Calculated properties

AgBHg2S2Se2 [Pmn21] | DFT-r2SCAN | electron effective mass 0.09 electron masses
AuLaO [P4/nmm] | DFT (LDA) | electron effective mass 0.30 electron masses
HfMgO5Si [Cc] | DFT-PBEsol | electron effective mass 0.52 electron masses
Cl6HfMn [R-3] | HISS | electron effective mass 1.07 electron masses
Cd4SSe2Te [Pm] | TM | electron effective mass 0.09 electron masses
CsK2AsO4 [I-42m] | DFT-r2SCAN | electron effective mass 0.44 electron masses
Cs4P2Zn [R-3m] | DFT-PBEsol | electron effective mass 0.29 electron masses
F6LiLuRb2 [Fm-3m] | TASK | electron effective mass 0.56 electron masses
RbTaOI3Br [P1] | HSE06+D3(BJ) (remark: doubtful) | electron effective mass 0.96 electron masses
K2O6TeZr [Fm-3m] | DFT-PBEsol | electron effective mass 0.41 electron masses
Al6As3GaSb4 [R3m] | SCAN+rVV10 | electron effective mass 0.10 electron masses
CdHgMgSe3 [Imm2] | DFT-r2SCAN | electron effective mass 0.11 electron masses
AgCsO2 [C2/c] | r²SCAN+D4 (remark: doubtful) | electron effective mass 2.31 electron masses
SrPtSeO6 [P312] | BEEF-vdW (remark: doubtful) | electron effective mass 1.01 electron masses
BaCaO6Os [P3] | DFT-PBEsol (remark: doubtful) | electron effective mass 1.34 electron masses
AlB2GaP4 [Amm2] | DFT-r2SCAN (remark: doubtful) | electron effective mass 0.37 electron masses